Compound  Space group  Functional  Remark  net magnetic moment μ [μ_B/atom]
weberite-type Ba2U2O7  -  r2SCAN  the magnetic order is undecided  0.00
Ba2Bi2O5  P2_1/c, monoclinic  HSE06  -  0.00
UPt4  Imma, orthorhombic  r2SCAN  -  0.00
Pa2Ir6B  Fm-3m, cubic  PBEsol  -  0.00
HfTiTc  Imma, orthorhombic  r2SCAN  -  0.00
NbGaSi  Cmcm, orthorhombic  r2SCAN  -  0.00
Ce2ThO6  Immm, orthorhombic  r2SCAN  -  0.00
SrY2Se4  Pnma, orthorhombic  r2SCAN+rVV10  -  0.00